Calculated properties

PBEsol run on L10 PtZn in P4/mmm, Pd substituting for Pt, 25% Pd finished: mean density of states in a window of roughly ±0.4 eV centred on EF = 0.203 states/eV per atom
PBE+D3(BJ) run on GaAlO3 in R3m, rhombohedral, two-dimensional crystal, 3L finished: cleaving energy = 1.07 J/m²
PBE+D4 run on Au in Fm-3m, (111) surface, 11.8 Å film finished: E_surf = 1.27 J/m²; vs lab value: Au (Fm-3m): mean surface energy = 1.41 J/m² (at melting point, in vacuum, zero creep)
PBEsol run on Ti3Nb2Ru5 in P2/m, monoclinic finished: mean density of states in a window of roughly ±0.4 eV centred on EF = 0.719 states/eV per atom
PBEsol run on Ti3Co3Ge2Si in P-62m, hexagonal, As replacing Ge (As_{Ge}), 16.7% As doping (remark: doubtful) finished: total spin moment ms of the cell = 0.065 μB, largest local magnetic moment (spin contribution) = 0.008 μB
HSE03 run on thortveitite-type Y2Si2O7(110) surface, 10.7 Å slab finished: theoretical Eg^dir = 5.575 eV
PBEsol run on BeHgZn2Te4 in Pm, monoclinic, neutral native Te interstitial (Te_{i}), 32 atoms/cell finished: maximum host-atom displacement = 1.474 Å
rev-vdW-DF2 run on InGa3S4 in P3m1, trigonal, Cd replacing In (Cd_{In}), site fraction 1/4 (remark: doubtful: it includes the strain energy of another functional's geometry) finished: substitution energy = 1.09 eV
r²SCAN run on K2TaNbO6 in Fm-3m, cubic, Ca replacing K (Ca_{K}), site fraction 1/8 (remark: doubtful: the cell's symmetry or starting geometry may have kept it from a lower structure) finished: substitution energy = -2.01 eV
PBE+D3(BJ) run on Bi3SbTe6 in R3m, rhombohedral finished: theoretical occupied-unoccupied gap = 0.177 eV
PBEsol run on LaCuAl3 in I4mm, tetragonal (remark: doubtful: it includes the strain energy of another functional's geometry) finished: formation energy = -0.47 eV per atom
PBE run on ScAl3O6 in Cm, neutral O vacancy (next to 2 Al and 1 Sc), 30-atom cell finished: theoretical largest spacing between adjacent energy levels near the Fermi level = 1.920 eV, theoretical occupied-unoccupied gap = 1.693 eV
PBEsol run on CdZnAl4O8 in Cm, monoclinic finished: theoretical largest spacing between adjacent energy levels near the Fermi level = 1.992 eV, theoretical occupied-unoccupied gap = 1.992 eV
PBEsol run on HfSeTe, neutral Te-on-Se antisite in a sheet, 48-atom cell, from the pure elements finished: defect formation enthalpy ΔHf = 0.82 eV
PBE run on w-AlN, neutral N vacancy (V_{N}), 36 atoms/cell finished: total spin moment ms of the cell = 0.999 μB, largest local magnetic moment (spin contribution) = 0.039 μB
PET-OMat-S (machine-learned potential) run on MnFe2Ni3 in Pmmm, orthorhombic finished: compression modulus = 96 GPa
PBEsol+D3(BJ) run on BiSbS3 in P2_1/m, monoclinic, two-dimensional crystal, 1 monolayer (remark: doubtful: it includes the strain energy of another functional's geometry) finished: formation energy = -0.35 eV per atom
PBE run on BaSr in Pm-3m, cubic, Eu replacing Ba (Eu_{Ba}), site fraction 1/16 finished: mean density of states in a window of roughly ±0.4 eV centred on EF = 1.619 states/eV per atom, degree of spin polarisation around EF = 7.64 %, total spin moment ms of the cell = 7.525 μB, largest local magnetic moment (spin contribution) = 7.131 μB
PBEsol run on CuZnS2 in P-4m2, tetragonal, neutral Zn vacancy (V_{Zn}), 32-atom cell, chemical potentials of the pure elements finished: defect formation enthalpy ΔHf = 3.25 eV
PBE run on CoAgAs4 in R-3m, rhombohedral, Ge replacing As (Ge_{As}) (10-fold site), 25% Ge doping finished: mean density of states in a window of roughly ±0.4 eV centred on EF = 0.518 states/eV per atom
PBE+D3(BJ) run on Al2SbBi in P4mm, tetragonal finished: density = 6.010 g/cc, average nearest-neighbor distance = 2.795 Å, average bond length from Al to its 12 closest atoms = 3.363 Å
MACE-MPA-0 (machine-learned potential) run on CdMnTe2 in P3m1, trigonal (remark: not the ground state) finished: atomic volume = 35.0 A^3/atom
LDA run on ZnZr2 in I4/mmm, neutral Zr vacancy, 27-atom cell finished: average outward movement of the atoms coordinating the defect site = -0.121 Å, maximum host-atom displacement = 0.829 Å
PBE run on InGaN2 in R-3m, (11-20) surface, 9.4 Å film (remark: doubtful: it includes the strain energy of another functional's geometry) finished: E_surf = 1.41 J/m²
PBE+D3(BJ) run on ZrSnS2Se2 in P3m1, N substituting for S (next to 3 Sn), 1 in 8 finished: unit-cell edge length a = 3.681 Å, length of lattice vector c = 11.77 Å, average nearest-neighbor distance at the 3-coordinate dopant site = 2.178 Å, volume change per atom = -3.175 %
r²SCAN run on corundum-type In2O3 in R-3c, rhombohedral, Zr replacing In (Zr_{In}), site fraction 1/12 finished: unit-cell edge length a = 5.534 Å, length of lattice vector c = 14.62 Å, average nearest-neighbor distance at the 6-coordinate dopant site = 2.131 Å, volume change per atom = 1.338 %
PBE run on Mg4As2BrCl in P2/m finished: atomic volume = 22.7 A^3/atom
PBEsol run on half-Heusler ScPdSb(110) surface in F-43m, cubic, 6.7 Å slab (remark: doubtful) finished: WF = 4.04 eV
PBE+D3(BJ) run on In2Ga2S3Se in P3m1, neutral S-on-Se antisite, under +1.5% of biaxial strain in the (0001) plane, 32-atom cell finished: average outward movement of the atoms coordinating the defect site = -0.023 Å, maximum host-atom displacement = 0.025 Å
PBE+D3(BJ) run on hcp Cu in P63/mmc finished: theoretical band gap = 0.00 eV; vs lab value: Cu (Fm-3m): band gap = 0 eV (a metal, no gap)
revPBE run on SnGe3S5Se3, two-dimensional crystal finished: theoretical band gap = 0.22 eV
PBEsol run on MgO in Fm-3m, (110) surface, 11.9 Å film finished: E_surf = 2.36 J/m²; vs lab value: MgO (Fm-3m): mean surface energy = 1 J/m² (298 K)